{"formula": "GaScMgS4", "sg": "Pnma, No. 62", "xc": "r²SCAN", "shear modulus [GPa]": 33.3, "Young's modulus [GPa]": 85.2, "Poisson ratio": 0.28, "density [g/cm³]": 3.04, "hydrostatic bulk modulus [GPa]": 63.8, "universal anisotropy index": 0.19}
{"formula": "SnTe2", "sg": "I4/mmm, No. 139", "xc": "r²SCAN+rVV10", "resistivity times mean free path along worst axis [×10⁻¹⁶ Ω m²]": 346}